Calculated properties

crystal  symmetry  case  functional  remark  result
CrPCl  P-6m2, No. 187  -  r2SCAN+rVV10  -  density of states within about 0.2 eV of the Fermi level 0.769 states/eV per atom; spin polarisation near the Fermi level 92.05 %; largest spin moment on one atom 3.833 μB
La2YAl3O9  P-3m1, No. 164  -  r²SCAN  -  lattice constant a 5.310 Å; lattice constant c 6.496 Å; density 6.193 g/cm³; mean distance to the nearest neighbour 2.026 Å; shortest distance from O to its first shell of neighbours 1.874 Å; longest distance from O to its first shell of neighbours 1.880 Å
MnFeCo6  P4/mmm, No. 123  external pressure of 3 GPa  GGA-PBEsol  -  lattice constant a 3.430 Å; lattice constant c 6.866 Å; density 9.545 g/cm³; mean distance to the nearest neighbour 2.412 Å; shortest distance from Co to its first shell of neighbours 2.407 Å; longest distance from Co to its first shell of neighbours 2.446 Å
CoPtSi4  P4/mmm, No. 123  -  optB88-vdW  -  density of states within about 0.2 eV of the Fermi level 0.225 states/eV per atom
CoNiAl2  Cmcm, No. 63  ε_biax = -1% in the (001) plane  GGA-PBE  -  lattice constant a 5.635 Å; lattice constant b 8.096 Å; lattice constant c 4.112 Å; density 6.075 g/cm³; mean distance to the nearest neighbour 2.444 Å; shortest distance from Al to its first shell of neighbours 2.442 Å
thiogallate-type cadmium aluminum selenide  -  ε_biax = +1.6% in the (001) plane  GGA-PBEsol  -  strain normal to the (001) plane -1.932 %
Au3CuSn4  C2/m, No. 12  ε_biax = +1% in the (001) plane  r²SCAN  -  longest distance from Au to its first shell of neighbours 2.950 Å; strain normal to the (001) plane -1.109 %
ordered Sn0.5Ge0.5  P63mc, No. 186  -  GGA-PBEsol  -  density of states at the Fermi level 0.026 states/eV per atom; shear modulus (Hill average) 31.63 GPa; Young's modulus (Hill average) 79.15 GPa; energy relative to the C2/m structure -40.03 meV/atom
InSc2N3  P-3m1, No. 164  -  GGA-PBE  -  lattice constant a 3.247 Å; lattice constant c 7.848 Å; density 5.720 g/cm³; mean distance to the nearest neighbour 2.267 Å; shortest distance from Sc to its first shell of neighbours 2.248 Å; longest distance from Sc to its first shell of neighbours 2.280 Å
infinite-layer CaCuO2  -  ε_biax = -4.5% in the (100) plane  GGA-PBE  -  volume 11.5 Å³/atom
MgY2GeO6  P4/mmm  -  MACE-MPA-0 (machine-learned potential)  -  volume 11.1 Å³/atom
Ga2InBi3  P-3m1, No. 164  -  PET-OMat-S (machine-learned potential)  without LO-TO splitting  top optical phonon 125 cm-1